First-principles data

crystal & space group & theory & electron band mass [m_0] \\
\hline
Cs$_{2}$RbEuCl$_{6}$ & R$\bar{3}$m & r²SCAN+rVV10 & 22.00 \\